Computed values

Compound & Space group & System & Theory & Remark & Displacement d$_{max}$ of the most displaced host atom [Å] \\
\hline
SrSe$_{2}$ & C2/c, No. 15 & neutral Sr interstitial, 24-atom host supercell & r²SCAN & - & 0.889 \\
Ge$_{10}$SiC & Cm, No. 8 & neutral Si interstitial, 36-atom host supercell & r²SCAN & - & 2.535 \\
MgHg$_{4}$Te$_{5}$ & R3m, No. 160 & neutral Te vacancy defect (site 4 of 5), 40-atom host supercell & r²SCAN & - & 3.516 \\
RbYTl$_{2}$Cl$_{6}$ & R3, No. 146 & neutral interstitial Cu atom, 30-atom host supercell & GGA-PBEsol & - & 1.562 \\
Pb$_{3}$SnSe$_{4}$ & I4/mmm, No. 139 & neutral interstitial H atom, 32-atom host supercell & r²SCAN & doubtful: the cells may differ in a second way, such as a distortion that only some of them made, so their differences needn't come from the stated change & 0.333 \\
Zr6Ti12O & R-3m & neutral H interstitial, 38-atom cell & r²SCAN & - & 0.036 \\
Ge$_{11}$Si & P1, No. 1 & neutral Ge interstitial, 36-atom host supercell & r²SCAN & - & 0.240 \\
ScZn$_{2}$SbO$_{6}$ & R3, No. 146 & neutral O interstitial, 40-atom host supercell & r²SCAN & - & 0.708 \\
Co$_{2}$BiO$_{6}$ & P-31m, No. 162 & neutral Co interstitial, 27-atom host supercell & r²SCAN & - & 0.377 \\
Zr$_{3}$CoPtNiAl$_{3}$ & P3, No. 143 & neutral interstitial O atom, 27-atom host supercell & r²SCAN & - & 0.315 \\
Mg3Y3IrPt2 & P31m & neutral N interstitial, 27-atom cell & r²SCAN & - & 0.217 \\
Ag$_{4}$Zn$_{2}$Al & Cmmm, No. 65 & neutral Ag interstitial, 28-atom host supercell & GGA-PBEsol & doubtful: the cells may differ in a second way, such as a distortion that only some of them made, so their differences needn't come from the stated change & 2.250 \\